Computed values

1. MnCu2Ga (P4/mmm): rSCAN (remark: not the ground state; doubtful: it includes the strain energy of another functional's geometry) total energy with respect to the Fm$\bar{3}$m structure 46.30 meV atom⁻¹